First-principles data

Calculations on W2MoIrO8 (Cmm2, No. 35) with r²SCAN yield a volume of 11 A^3/atom.
Calculations on Co2PdNi4 (R-3m, No. 166) with GGA-PBE yield a volume of 12 A^3/atom.